{"compound": "3C-carborundum", "system": "point defect Y_Si, -1 charge state, excluding phonon scattering by free carriers", "method": "HSE06 (partly with r2SCAN force constants) + T-matrix and Boltzmann transport", "remark": "the same calculation in r2SCAN missed its lab check on dopants that give free carriers; the defect's scattering is probably a little low; may not be converged in the phonon mesh; rough, as it's largely extrapolated to long waves; from a small supercell, whose images affect the defect strongly", "lattice part of the thermal conductivity at 300 K with 1 × 10²¹ defects per cm³ [W m⁻¹ K⁻¹]": 68.0}
{"compound": "low-density a-InGaZnO4 model with ρ = 5.24 g·cm⁻³", "system": "In atom (neighbours O at 2.10, 2.11, 2.16 and 2.17 Å; nearest metal In at 3.15 Å; 1.96 Å from the defect) with the most spin in its sphere at an O vacancy (charge +1; the missing O was bonded to 2 In and 1 Ga; nearest metals In at 1.9 Å, In at 2.0 Å, Ga at 2.1 Å, Ga at 2.9 Å and In at 3.5 Å)", "method": "HSE06 on r2SCAN geometries", "remark": "a learned potential made the glass; this form is never the stable one in HSE06", "s-orbital spin population in the atom's PAW sphere [electrons]": 0.092, "p-projected spin density integrated over the atomic PAW sphere [electrons]": 0.050, "d-projected spin population within the atomic PAW sphere [electrons]": 0.015}
{"compound": "vitreous HfO2", "system": "reaction Hf-O + NH3 → Hf-NH2 + H-O of one molecule with one Hf-O bond, single representative site, initially r(Hf–O) = 2.25 Å, 6 O on the attacked Hf, 3 Hf on the leaving O, angles to the bond 106°/140°, final state (FS)", "method": "r2SCAN+rVV10", "remark": "a learned potential made the glass; other bonds change too; the attacked bond doesn't fully break", "Hf–O distance for the scissile bond (attacked to departing atom) [angstrom]": 2.41, "Hf–N distance (attacked atom to the molecule's N) [angstrom]": 2.29, "N(molecule)–H(transferred) distance [angstrom]": 4.05, "distance between the leaving O and the transferred H [angstrom]": 0.98}
{"compound": "gaseous WClBr", "system": "name: bromochlorotungsten", "method": "ωB97M-V without VV10//ωB97X-D3(BJ)", "remark": "a ground state's spin is unsure", "permanent dipole moment [D]": 1.56}
{"compound": "orthorhombic Rh2Si", "space_group": "Pnma", "system": "0.2 atomic percent excess rhodium", "method": "r2SCAN + dilute-defect thermodynamics", "remark": "this method missed its lab check on diffusion in compounds", "c-axis effective activation energy for diffusion mediated by Rh vacancies at 300 °C, E_f + Em [eV]": 3.43, "total effective activation energy Qc for diffusion parallel to the c axis by the Si antisite/vacancy defect pair at 300 °C, sum of formation and migration terms [eV]": 6.97, "c-axis effective activation energy for diffusion mediated by Rh interstitials at 300 °C, E_f + Em [eV]": 4.21, "c-axis effective activation energy for diffusion mediated by Si interstitials at 300 °C, E_f + Em [eV]": 5.99}
{"compound": "hydroxyl-covered anatase TiO2(001) with a terminal OH density of 4.7 × 10¹⁴ cm⁻²", "system": "Ti atom (in Cl2HOTi; bonded to O and 2 Cl, and to 2 O of the surface) of the adsorbed product of the step O-TiCl3* + H2O → O-TiCl2(OH)* + HCl (earlier: TiCl4 binds at O-H and loses Cl as HCl), coverage = 0.78/nm2", "method": "PBEsol ΔSCF on r2SCAN+rVV10 geometries", "remark": "not checked against measurements; the real surface's full reconstruction is left out; the product may have lower forms; less sure, as electrons probably drifted into a level that the hole pulls down; less sure for a transition metal in a compound", "ΔBE(Ti 2p3/2) vs. gas-phase TiCl4 (reference Ti bonded to 4 Cl) [eV]": -1.51}
{"compound": "ZB gallium monoarsenide", "system": "point defect Zr_Ga, 1×10²⁰ cm⁻³ of defects in the +1 charge state, neglecting phonon-carrier scattering", "method": "HSE06 (partly with r2SCAN force constants) + T-matrix and Boltzmann transport", "remark": "the same calculation in r2SCAN missed its lab check on dopants that give free carriers; the defect's scattering is probably a little low; from a small supercell, whose images affect the defect strongly", "mean defect scattering rate of 0.5 THz phonons [ns⁻¹]": 0.088, "mean defect scattering rate of 1 THz phonons [ns⁻¹]": 1.9, "mean defect scattering rate of 1.5 THz phonons [ns⁻¹]": 19, "mean defect scattering rate of 2 THz phonons [ns⁻¹]": 120, "mean defect scattering rate of 3 THz phonons [ns⁻¹]": 46, "mean defect scattering rate of 4 THz phonons [ns⁻¹]": 6.2}
{"compound": "zinc-blende-type GaN alloyed with Sc at a cation fraction of 66.7%", "system": "relaxed lattice parameters and positions (zero stress), one Sc32Ga16N48 SQS, no configurational averaging", "method": "r2SCAN+rVV10", "a-axis lattice parameter [angstrom]": 4.740}